Calculated properties

Ga3In3O12W [No. 146] by LDA → average electron effective mass 0.27 m_e
AgK5Se3 [No. 189] by r²SCAN+rVV10 → average electron effective mass 0.29 m_e
Ba2LaNbO6 [No. 12], -3% biaxial strain in the (100) plane by LDA (remark: doubtful) → average electron effective mass 0.75 m_e
CdSnO3 [C2/m], -1% biaxial strain in the (001) plane by PBE → average electron effective mass 0.17 m_e
AlGa2InO6 [No. 164], +1.5% biaxial strain in the (10-10) plane, other dimensions held by PBEsol → average electron effective mass 0.21 m_e
Al3InP4 [No. 6], at 0.5 GPa by GLLB-SC → average electron effective mass 0.33 m_e
GeO8Ti3 [No. 156], +2% biaxial strain in the (11-20) plane, other dimensions held by GFN1-xTB (tight binding) (remark: doubtful) → average electron effective mass 2.36 m_e
BiKO2 [No. 166], at 7.5 GPa by BLYP → average electron effective mass 0.35 m_e
O2Ti [No. 180], +2% biaxial strain in the (10-10) plane by GFN1-xTB (tight binding) (remark: doubtful) → average electron effective mass 2.18 m_e [experiment: unstrained O2Ti (anatase, I41/amd): electron mass = 1 m_e (single crystal)]
tetragonal O3PbTi [No. 99], at 8 GPa by GLLB-SC (remark: doubtful) → average electron effective mass 0.89 m_e
InN4Sc2Y [No. 139] by PBEsol → average electron effective mass 0.30 m_e
AlN4Sc3 [No. 6] by PBE → average electron effective mass 0.60 m_e